Calculated properties

Task: estimate the r²SCAN result for Zr2TaSi2 (space group P4/mbm, No. 127).
Answer: energy of formation -0.9 eV per atom